Simulation summary

| formula | space group | case | theory | remark | result |
|---|---|---|---|---|---|
| α-cristobalite SiO2(101) with 4.9 single silanols per nm² | - | reaction O-BCl2* + NH3 → O-BCl(NH2)* + HCl (co-reactant's ligand exchange; following O-H* + BCl3 → O-BCl2* + HCl; the grafted B is bonded to one O of the surface), 1.63 nm² cell | ωB97M-V//r2SCAN+rVV10 with a CCSD(T) cluster correction | r2SCAN+rVV10 missed its lab check on barriers | activation barrier relative to the adsorbed state 1.09 eV; transition state energy with respect to the isolated reactants -0.41 eV |
| amorphous Si2N2O | - | one He atom, at one cell's bottleneck, in a ring of 7 Si, 6 N and 1 O atoms, centred 1.91 Å from the nearest atom of the undisturbed glass, closest contact He to O 2.04 Å, at the transition state | r2SCAN+rVV10 | a learned potential made the glass | highest harmonic frequency of the guest (host atoms fixed) 720 cm^-1; 2nd largest harmonic wavenumber of the guest species with the host immobilized 530 cm^-1 |
| a-HfO2 (6.7 OH/nm²) | - | p-toluidine adsorbed, 1.19 nm² surface unit cell, gas-phase pressure of 10 Pa | transition-state theory on r2SCAN+rVV10 | not checked against measurements; one patch of a glass that a learned potential made | log10 of the equilibrium fractional coverage of the molecular (non-dissociated) precursor state at 250 °C, ignoring its reactions -0.8 |
| aqueous conversion of [Fe(C6H4O2)(H2O)4] (octahedral, quintet, ligand bound by 2 phenolic O) to [Fe(C6H4O2)(H2O)3] (trigonal bipyramidal, quintet, ligand bound by 2 phenolic O) | - | balanced by liquid water; ligand, in any protonation state: catecholate | PBE0-D3(BJ)/SMD//B3LYP-D4 with no outer waters | not checked against measurements | ΔG°(25 °C) 0.3 kJ/mol |
| N2O on a TiN(111) slab whose next N layer is fully exchanged for O | - | associative (non-dissociative) adsorption at 1.08 nm⁻² | r2SCAN+rVV10 | an idealized termination; at best metastable, as a reacted form is lower in r2SCAN+rVV10 | closest-contact distance between adsorbate O and surface Ti atoms not bonded to each other 3.51 Å; largest Δd(N-O) on adsorption 0.001 Å; largest N-N bond length change upon adsorption 0.000 Å |
| isolated neutral C–Mo diatomic system | - | lowest electronic state found, interaction energy divided by the bare nuclear Coulomb repulsion | scalar-relativistic r2SCAN | not checked against measurements | interatomic screening function at 0.4 Å separation 0.110; interatomic screening function at 0.45 Å separation 0.0898; interatomic screening function at 0.5 Å separation 0.0740; interatomic screening function at 0.6 Å separation 0.0512; interatomic screening function at 0.7 Å separation 0.0348; interatomic screening function at 0.8 Å separation 0.0230 |
| amorphous Al2O3 with 7.2 OH per nm² | - | H2 adsorbed on a full inhibitor layer of trichloro(propyl)silane (bound by Si(nPr)Cl3 + H* → SiC3H7Cl2* + HCl; 2.7 per nm²), 1.11 nm² cell | ωB97M-V//r2SCAN+rVV10 | r2SCAN+rVV10 missed its lab check on layers' densities and losses; one patch of a glass that a learned potential made; the slab has a lower form | molecular adsorption energy (negative if bound) -0.14 eV |
| HgTaS2 | #166 | after r2SCAN structural relaxation | HSE06 + Boltzmann transport with a constant mean free path | the same calculation in r2SCAN missed its lab check; without dispersion, so weakly bound layers or chains may lie too far apart; the lattice has imaginary phonons at 295 K in one or more functionals; so anisotropic that a polycrystal's value can lie far from the mean | Hall carrier density at 295 K from the absolute value of the average Hall coefficient 2.68 ×10²² cm⁻³; 295 K Hall mobility per nm of MFP 1.14 cm² V⁻¹ s⁻¹ |
| bare molybdenum(110) | - | reaction C6H6N* + H2 → aniline + H* at a full inhibitor layer of aniline (bound by aniline → C6H6N* + ½ H2; 2.6 per nm²), simulation cell cross-section 1.54 nm² | RPBE//r2SCAN+rVV10 | r2SCAN+rVV10 missed its lab check on layers' densities and losses; a higher saddle may lie on the way | activation energy from the adsorbed state 1.48 eV; TS energy relative to separated reactants 1.50 eV |
| reaction Mo((CH3)3CN)2(N(CH3)2)(NH)* + H* → Mo((CH3)3CN)2(NH)* + HN(CH3)2* on Mo/N-terminated β-Mo2N(001) | - | - | rev-vdW-DF2 | the program warned about an electronic state; the saddle is only one stage's, and another may be higher; DFT didn't follow the whole path | Mo–N distance in the transition state, breaking bond 2.44 Å; N-H bond length in the transition state (forming bond) 1.33 Å; magnitude of the imaginary frequency at the transition state in the rigid-slab approximation 1084 cm^-1; net adsorbate charge at the transition state from Bader analysis -1.49 e; E_ZPE(TS) − E_ZPE(IS) 0.05 eV |
| amorphous InGaZnO4 with 6.9 OH per nm² | - | C atom (bonded to 3 H and N; one of 8 alike) of intact adsorbed Ti(NMe2)4, coverage 0.86 per nm² | HSE06 ΔSCF on r2SCAN+rVV10 geometries | not checked against measurements; one small patch, and a learned potential made the glass; the surface is metastable, as it has a lower form | C 1s XPS chemical shift vs. C bonded to 3 H and N in gas-phase Ti[N(CH3)2]4 -0.32 eV |
| gaseous MoCl4(NCMe)2 | - | name: bis(acetonitrile)tetrachloromolybdenum | ωB97M-V//ωB97X-D3(BJ) | - | cation relaxation energy (E_relaxed − E_neutral geometry) -0.53 eV; E(anion, optimized) − E(anion, neutral geometry) -0.34 eV |
| polar orthorhombic (Pca21) Hf0.5Zr0.5O2 with Mn on 9.38% of the cation sites and compensating vacancies on 4.69% of the O sites | - | stress-free, one quasi-random Zr15Hf14Mn3O61 cell, single domain, axis 1 the long one and 3 along the polarization as counted from fluorite | DFT (LDA) | not checked against measurements; the gap is narrow, which makes responses unsure | piezoelectric tensor component e33 -1.26 C m⁻²; piezoelectric tensor component e31 0.24 C m⁻²; piezoelectric tensor component e32 -1.19 C m⁻²; piezoelectric tensor component e15 0.25 C m⁻²; piezoelectric tensor component e24 0.93 C m⁻² |
| CH2NH(a) → CH2N(a) + H(a) on the Si-terminated (111) face of CoSi2 | - | - | harmonic transition-state theory on RPBE//rev-vdW-DF2 | - | log10 k_fwd (s⁻¹) at 200 °C -0.2; log10 k_fwd (s⁻¹) at 300 °C 2.2; log10 k_fwd (s⁻¹) at 400 °C 3.9; log10 of the reverse reaction rate per site in s⁻¹ at unit coverages and 300 °C 0.9; log10 of the reactive uptake coefficient per gas-surface collision at T = 300 °C -8.6 |
| AlMe3 on F-terminated Si(100)-(2×1) with one F per dimer atom | - | associative (non-dissociative) adsorption at 0.85 nm⁻² | ωB97M-V//r2SCAN+rVV10 | not checked against measurements; counts from the monomer, though the vapour can be largely dimers; at best metastable, as a reacted form is lower in r2SCAN+rVV10 | adsorbate binding energy Eb (more negative = stronger binding) -0.69 eV |
| Cl on the Si site at the (114)[1-10] symmetric tilt grain boundary in C11b MoSi2 | - | one segregated atom for every 0.81 nm² of boundary | DFT-r2SCAN | not checked against measurements | min E_seg vs. substitutional solute in bulk MoSi2 (E_seg < 0: segregation favored) -2.07 eV |
| amorphous oxide with a metal composition of In:Ga:Zn = 10:1:1 | - | In atom (bonded to 5 O at 2.06 to 2.21 Å) (the 3rd highest in coupling of 3 such), pristine structure from quench run 1 | DFT-r2SCAN | such values missed their lab check, which had only other elements; a learned potential made the glass | ¹¹⁵In quadrupolar coupling constant C_Q -280 MHz; EFG asymmetry parameter η 0.42 |
| the gas-phase reaction AlF2I → AlFI + F | - | - | optB88-vdW//PBE0-D3(BJ) | not checked against measurements | enthalpy change for the reaction at 298 K 630.6 kJ/mol |
| bare ruthenium(0001) | - | reaction Hf(NO3)4 → HfN4O12* (with its ring open) at a full inhibitor layer of acetic acid (bound by AcOH → C2H3O2* + ½ H2; 7.6 per nm²), 1.57 nm² surface unit cell, gas-phase pressure of 10 Pa | transition-state theory on r2SCAN+rVV10 | not checked against measurements; an inhibitor lifts off the surface, over an unknown barrier; includes a rearrangement of the surface; the inhibitors move aside, over an unknown barrier; with estimated vibrations | log10 of the reaction probability at 250 °C -2.9 |
| reaction of adsorbed Al(CH3CH(CH2)CH3)2 with adsorbed TiF4 to form adsorbed Al(CH3CH(CH2)CH3)2F and TiF3 on the Al-terminated (110) surface of γ-TiAl | - | - | harmonic transition-state theory on r2SCAN+rVV10//rev-vdW-DF2 | the same calculation in rev-vdW-DF2 missed its lab check on barriers; the energy of spin polarization is rev-vdW-DF2's; no saddle was found on the path; the slab's lower magnetic state isn't used | log10 of the reverse reaction rate per site in s⁻¹ at unit coverages and 300 °C 13.0 |
| bare tungsten(110) | - | AlCl3 adsorbed on a full inhibitor layer of butanethiol (bound by BuSH → C4H9* + S* + ½ H2; 2.7 per nm²), less one molecule per cell,, simulation cell cross-section 1.48 nm² | transition-state theory on rev-vdW-DF2//r2SCAN+rVV10 | not checked against measurements; with estimated vibrations | Arrhenius desorption activation energy of the intact molecule at 250 °C 2.23 eV; log10 k_des (k_des in s⁻¹) for desorption of the intact molecule at 150 °C -9.9; log10 k_des (k_des in s⁻¹) for desorption of the intact molecule at 250 °C -4.8; log10 k_des (k_des in s⁻¹) for desorption of the intact molecule at 350 °C -1.3 |
| ZrO2 (polar orthorhombic, Pca2_1) with Sc on 6.25% of cation sites and O-site vacancies of which 1.56% of O sites are compensating and 1.56% uncompensated | - | zero stress, single Zr30Sc2O62 SQS, single domain, axis 1 ∥ long axis, axis 3 ∥ P (fluorite reference) | DFT-PBEsol | not checked against measurements | piezoelectric strain constant d33 -3.0 pm/V; piezoelectric strain constant d31 -1.1 pm/V; piezoelectric strain constant d32 -2.8 pm/V; piezoelectric strain constant d15 -2.2 pm/V; piezoelectric strain constant d24 11.0 pm/V; effective piezoelectric coefficient d33,f of a clamped film along c -4.29 pm/V |
| polar Pca2₁ phase of HfO2 with 3.12 cat.% Te | - | zero stress, single Hf31TeO64 SQS cell, homogeneous polarization switching with polar and spacer layers interchanged | DFT (LDA) | not checked against measurements | switching barrier Eb 132.2 meV per formula unit; energy difference between the reversed and initial states at fixed dopant positions 0.0 meV per formula unit; c-axis spontaneous polarization, half the polarization change on switching 54.8 μC cm⁻² |
| protonolysis reaction WF6 + CH3CH(CH3)OH → W(CH3CH(CH3)O)F5 + HF in the gas phase | - | - | r2SCAN-D4//ωB97X-D3(BJ) | the same calculation in ωB97M-V missed its lab check on activation energies | activation enthalpy at 298 K relative to the separated reactants on the singlet surface 36.9 kJ/mol |